Computed values

- CuMn₇O₁₂ (Imm2): r²SCAN volumetric mass density 5.51 g/cc, E_compound − E_competing phases 66 meV per atom, E_coh 4.91 eV/atom, density of states at the Fermi level 0.20 per eV per atom
- KCuMn2F6 (R32): r²SCAN volumetric mass density 4.02 g/cc, E_compound − E_competing phases 155 meV per atom, E_coh 4.17 eV/atom
- CuZnBS3 (Cc): r²SCAN volumetric mass density 4.12 g/cc, E_compound − E_competing phases 27 meV per atom, E_coh 4.00 eV/atom
- Ca₂H₆Re (Fm3̄m): r²SCAN volumetric mass density 4.61 g/cc, E_coh 3.33 eV/atom
- LuSiTi (P4/nmm): r²SCAN volumetric mass density 7.14 g/cc, E_compound − E_competing phases -31 meV per atom, E_coh 5.29 eV/atom, density of states at the Fermi level 0.44 per eV per atom
- LiLuS₂ (R3̄m): r²SCAN volumetric mass density 5.26 g/cc, E_compound − E_competing phases -73 meV per atom, E_coh 5.05 eV/atom
- BrGaMgSe₂ (I4̄2d): r²SCAN+rVV10 volumetric mass density 4.17 g/cc, E_compound − E_competing phases 46 meV per atom, E_coh 3.46 eV/atom
- Ag₃Au₅S₄ (P1̄): r²SCAN+rVV10 volumetric mass density 9.32 g/cc, E_coh 3.50 eV/atom
- zavaritskite (bismuthyl fluoride): r²SCAN+rVV10 volumetric mass density 9.45 g/cc, E_compound − E_competing phases -33 meV per atom, E_coh 4.11 eV/atom; vs experiment: density 9.21 g/cm³ (zavaritskite, calculated from X-ray cell)
- CsMnFeS3 (C2221): r²SCAN volumetric mass density 3.50 g/cc, E_compound − E_competing phases 26 meV per atom, E_coh 3.98 eV/atom
- FeLi₂O₃ (R3̄c): r²SCAN volumetric mass density 4.12 g/cc, E_compound − E_competing phases 109 meV per atom, E_coh 4.52 eV/atom, density of states at the Fermi level 0.11 per eV per atom
- Co₃Ni₂O₈ (R3̄m): r²SCAN+U volumetric mass density 5.19 g/cc
- Co₂F₅ (C2/c): r²SCAN+U volumetric mass density 4.21 g/cc, E_compound − E_competing phases 43 meV per atom
- Mn7O12 (P-1): r²SCAN+U volumetric mass density 4.62 g/cc
- BBeCo (Pna2₁): r²SCAN volumetric mass density 5.67 g/cc, E_coh 5.02 eV/atom, density of states at the Fermi level 0.103 per eV per atom
- PbMnO3 (P63/mmc): GGA-PBE volumetric mass density 8.42 g/cc, E_compound − E_competing phases 11 meV per atom, E_coh 4.68 eV/atom
- BaLaNiO₄ (I4mm): r²SCAN+rVV10 volumetric mass density 6.94 g/cc, E_compound − E_competing phases 12 meV per atom, E_coh 5.90 eV/atom, density of states at the Fermi level 0.11 per eV per atom
- Ni₃Zr (P6₃/mmc): GGA-PBE volumetric mass density 8.42 g/cc, E_compound − E_competing phases 1 meV per atom, E_coh 5.60 eV/atom, density of states at the Fermi level 0.20 per eV per atom
- BHfO₆Ta (R3): GGA-PBE volumetric mass density 7.44 g/cc, E_compound − E_competing phases 109 meV per atom, E_coh 7.22 eV/atom
- Li2MgSiSe4 (I-4): r²SCAN+rVV10 volumetric mass density 3.39 g/cc, E_compound − E_competing phases 6 meV per atom, E_coh 3.71 eV/atom
- BF₇Sn₂ (P1): r²SCAN+rVV10 volumetric mass density 4.45 g/cc, E_coh 4.66 eV/atom
- AgCsCu₂Se₂ (P3̄1m): GGA-PBE volumetric mass density 4.41 g/cc, E_compound − E_competing phases 5 meV per atom, E_coh 3.06 eV/atom
- LaFe3(BO3)4 (R32): GGA-PBE volumetric mass density 4.25 g/cc, E_compound − E_competing phases 67 meV per atom, E_coh 6.17 eV/atom
- MgMnO2 (C2/m): r²SCAN+U volumetric mass density 4.54 g/cc, E_compound − E_competing phases 22 meV per atom